Simulation summary

At the GGA-PBE level, fcc platinum (under 1.5 GPa) shows a DOS within ~0.2 eV of E$_F$ of 1.854 states/eV per atom, a Fermi velocity averaged over the Fermi surface of 4.168 10⁵ m/s, a Drude plasma energy ħω_p averaged over directions of 8.555 eV and an orientation-averaged ρλ product of 3.566 10⁻¹⁶ Ω m². Measurements on Pt (fcc, Fm-3m) at ambient pressure find a plasma energy of 5.15 eV (optical).